Calculated properties

r2SCAN predicts that AgCa$_{2}$NNi (space group P4/mmm) has an absorptive part ε$_{2}$ of the interband dielectric function averaged from 800 to 2500 nm of 18. r2SCAN gives Ga$_{5}$PdRu$_{4}$ (space group P4/mmm) an absorptive part ε$_{2}$ of the interband dielectric function averaged from 800 to 2500 nm of 18.